First-principles data

r2SCAN+U+rVV10 predicts that Cs₂LiMnBr₅ in Cmc2₁ has a theoretical smallest direct band-gap energy Eg,dir of 4.06 eV.
HSE06 hybrid DFT gives C₁₃H₁₂N₄O₂ in P2₁/m a theoretical smallest direct band-gap energy Eg,dir of 2.41 eV and a theoretical band gap including spin-orbit coupling of 2.41 eV.
HSE06 hybrid DFT predicts that Rb₂TlNbS₄ in I-4 has a theoretical smallest direct band-gap energy Eg,dir of 2.51 eV, a theoretical band gap including spin-orbit coupling of 2.22 eV and a theoretical minimum direct band gap with spin-orbit coupling of 2.44 eV.
HSE06 hybrid DFT predicts that La₂PuO₆ in Immm has a theoretical smallest direct band-gap energy Eg,dir of 1.89 eV.
HSE06 hybrid DFT gives RbEuPS₄ in P2₁/m a theoretical smallest direct band-gap energy Eg,dir of 2.16 eV.
HSE06 hybrid DFT predicts that K₂Cr₂TiSe₆ in C2/m has a theoretical smallest direct band-gap energy Eg,dir of 1.37 eV.
r2SCAN+rVV10 predicts that Ba₈As₅F in I-4 has a theoretical smallest direct band-gap energy Eg,dir of 1.15 eV.
HSE06 hybrid DFT predicts that AuInS2 in R-3m has a theoretical smallest direct band-gap energy Eg,dir of 2.06 eV, a theoretical band gap including spin-orbit coupling of 1.81 eV and a theoretical minimum direct band gap with spin-orbit coupling of 1.95 eV.